{"formula": "Mg3La", "sg": "Fm-3m", "xc": "LDA", "remark": "doubtful: the k-mesh, or the interpolation on it, may be too coarse", "density of states within about 0.2 eV of the Fermi level [states/eV per atom]": 0.487, "mean Fermi velocity [10⁵ m/s]": 5.760}
{"formula": "MoVSb4", "sg": "Cm, No. 8", "xc": "TM", "density of states within about 0.2 eV of the Fermi level [states/eV per atom]": 0.534}
{"formula": "RuCr4", "sg": "I4/m, No. 87", "case": "under biaxial strain of -2% in the (001) plane", "xc": "r2SCAN", "density of states within about 0.2 eV of the Fermi level [states/eV per atom]": 1.034, "energy relative to the unstrained cell [meV/atom]": 16.28, "mean in-plane stress, positive in tension [GPa]": -11.30}
{"formula": "PtRu3GeSi3", "sg": "P4mm, No. 99", "xc": "AM05", "density of states within about 0.2 eV of the Fermi level [states/eV per atom]": 0.417}
{"formula": "ZnRuSr", "sg": "P-6m2, No. 187", "xc": "r2SCAN", "density of states within about 0.2 eV of the Fermi level [states/eV per atom]": 0.772, "mean Fermi velocity [10⁵ m/s]": 3.129, "Drude plasma energy (along c) [eV]": 3.597, "resistivity times mean free path, ρλ (mean over directions) [10⁻¹⁶ Ω m²]": 15.50, "resistivity times mean free path, ρλ (in the basal plane) [10⁻¹⁶ Ω m²]": 16.47, "resistivity times mean free path, ρλ (along c) [10⁻¹⁶ Ω m²]": 13.86}
{"formula": "AlTi2", "sg": "P-62m, No. 189", "xc": "HSE06", "density of states within about 0.2 eV of the Fermi level [states/eV per atom]": 0.368}
{"formula": "TlGe2Sb", "sg": "I-42d, No. 122", "xc": "LDA", "density of states within about 0.2 eV of the Fermi level [states/eV per atom]": 0.097}
{"formula": "InGeGaTe3", "sg": "I4mm, No. 107", "case": "ε_biax = +2% in the (100) plane, all other strains zero", "xc": "PBEsol", "remark": "doubtful: the average over energy may be far from the value at the Fermi level itself, and can even change the other way", "density of states within about 0.2 eV of the Fermi level [states/eV per atom]": 0.374}
{"formula": "CuRhAgSi", "sg": "F-43m, No. 216", "xc": "r2SCAN-L", "density of states within about 0.2 eV of the Fermi level [states/eV per atom]": 0.475, "mean Fermi velocity [10⁵ m/s]": 7.018}
{"formula": "PrPt5", "sg": "P6/mmm", "xc": "WC", "density of states within about 0.2 eV of the Fermi level [states/eV per atom]": 3.050, "spin polarisation near the Fermi level [%]": 79.49, "largest spin moment on one atom [μB]": 1.925}
{"formula": "GaNi2Ta", "sg": "P4/mmm, No. 123", "case": "fixed VNi2Ga cell", "xc": "AM05", "density of states within about 0.2 eV of the Fermi level [states/eV per atom]": 0.636, "mean Fermi velocity [10⁵ m/s]": 4.633}
{"formula": "Pb2Zn2AsP2Sb", "sg": "C2, No. 5", "xc": "PBEsol", "density of states within about 0.2 eV of the Fermi level [states/eV per atom]": 0.078, "shear modulus (Hill average) [GPa]": 25.50, "Young's modulus (Hill average) [GPa]": 66.31, "Poisson's ratio (Hill average)": 0.300, "longitudinal speed of sound in a polycrystal [km/s]": 3.746, "transverse speed of sound in a polycrystal [km/s]": 2.001}
{"formula": "Zr3IrRhNiAl3", "sg": "P-6", "xc": "LDA (VWN)", "density of states within about 0.2 eV of the Fermi level [states/eV per atom]": 0.488}
{"formula": "AlZn2SrGe", "sg": "I4mm, No. 107", "xc": "PBEsol", "density of states within about 0.2 eV of the Fermi level [states/eV per atom]": 0.232, "shear modulus (Hill average) [GPa]": 44.02, "Young's modulus (Hill average) [GPa]": 106.7, "elastic constant C11 [GPa]": 112.6, "elastic constant C12 [GPa]": 26.70, "elastic constant C13 [GPa]": 38.71}
{"formula": "1T-NbSe2", "sg": "P-3m1", "xc": "vdW-DF-cx", "density of states within about 0.2 eV of the Fermi level [states/eV per atom]": 0.596, "mean Fermi velocity [10⁵ m/s]": 4.671}
{"formula": "TaWPt6", "sg": "P-6m2", "xc": "SCAN", "density of states within about 0.2 eV of the Fermi level [states/eV per atom]": 0.373}
{"formula": "LaCeIr2Ga6", "sg": "Amm2", "case": "+2% biaxial strain in the (001) plane", "xc": "r2SCAN", "density of states within about 0.2 eV of the Fermi level [states/eV per atom]": 0.925, "energy relative to the unstrained cell [meV/atom]": 4.300, "mean in-plane stress, positive in tension [GPa]": 1.687}
{"formula": "iron(II) sulfide", "sg": "P4/nmm, No. 129", "case": "under uniaxial strain of -2% in the [100] direction", "xc": "LDA", "density of states within about 0.2 eV of the Fermi level [states/eV per atom]": 0.528, "mean Fermi velocity [10⁵ m/s]": 3.144, "energy relative to the unstrained cell [meV/atom]": 1.762, "uniaxial stress, positive in tension [GPa]": -1.551}
{"formula": "Ag2MgSrSi2", "sg": "P-3m1, No. 164", "xc": "PBEsol", "density of states within about 0.2 eV of the Fermi level [states/eV per atom]": 0.391, "shear modulus (Hill average) [GPa]": 36.93, "Young's modulus (Hill average) [GPa]": 93.98, "elastic constant C11 [GPa]": 152.8, "elastic constant C12 [GPa]": 56.59, "elastic constant C13 [GPa]": 34.82}
{"formula": "Al2CuHf", "sg": "P4/mmm, No. 123", "xc": "PBEsol", "density of states within about 0.2 eV of the Fermi level [states/eV per atom]": 0.361, "mean Fermi velocity [10⁵ m/s]": 6.140, "shear modulus (Hill average) [GPa]": 79.47, "Young's modulus (Hill average) [GPa]": 196.5, "elastic constant C11 [GPa]": 208.4, "elastic constant C12 [GPa]": 86.81}
{"formula": "Ru2Al2Ge", "sg": "P-3m1", "case": "on the lattice of Co2Al2Ge", "xc": "r2SCAN", "density of states within about 0.2 eV of the Fermi level [states/eV per atom]": 0.423}
{"formula": "SrAu2In5", "sg": "C2/m", "xc": "HSE06", "density of states within about 0.2 eV of the Fermi level [states/eV per atom]": 0.295}
{"formula": "AlCuAg2", "sg": "P4mm, No. 99", "xc": "BLYP", "density of states within about 0.2 eV of the Fermi level [states/eV per atom]": 0.258, "mean Fermi velocity [10⁵ m/s]": 9.759}
{"formula": "SrMgCu2", "sg": "R-3m", "xc": "BLYP", "density of states within about 0.2 eV of the Fermi level [states/eV per atom]": 0.479, "mean Fermi velocity [10⁵ m/s]": 6.929}
{"formula": "AlCuPdIr", "sg": "F-43m, No. 216", "case": "uniaxial [110] strain of +1%, laterally clamped", "xc": "WC", "density of states within about 0.2 eV of the Fermi level [states/eV per atom]": 0.383, "mean Fermi velocity [10⁵ m/s]": 5.333}
{"formula": "Ag4PdCa", "sg": "F-43m, No. 216", "xc": "SCAN+rVV10", "density of states within about 0.2 eV of the Fermi level [states/eV per atom]": 0.250}
{"formula": "InNb6V", "sg": "Pm-3, No. 200", "xc": "MS2", "density of states within about 0.2 eV of the Fermi level [states/eV per atom]": 1.053}
{"formula": "PdYP", "sg": "P63/mmc, No. 194", "case": "fixed LaPdP cell", "xc": "AM05", "density of states within about 0.2 eV of the Fermi level [states/eV per atom]": 0.409}
{"formula": "NbW3", "sg": "Cmcm, No. 63", "xc": "HSE06", "density of states within about 0.2 eV of the Fermi level [states/eV per atom]": 0.318}
{"formula": "In2Pt2CdMg", "sg": "P-4m2, No. 115", "xc": "LDA", "density of states within about 0.2 eV of the Fermi level [states/eV per atom]": 0.415}
{"formula": "Sn2Cu", "sg": "Fm-3m, No. 225", "xc": "r2SCAN", "remark": "doubtful", "density of states within about 0.2 eV of the Fermi level [states/eV per atom]": 0.473, "mean Fermi velocity [10⁵ m/s]": 11.12}
{"formula": "InGa4P2Bi3", "sg": "I-4m2, No. 119", "xc": "PBEsol", "density of states within about 0.2 eV of the Fermi level [states/eV per atom]": 0.101}